Computed values

formula & symmetry & functional & atomic volume [Å3/atom] \\
\hline
SrBaHf2O6 & P4/mmm & SevenNet-l3i5 (machine-learned potential) & 14.5 \\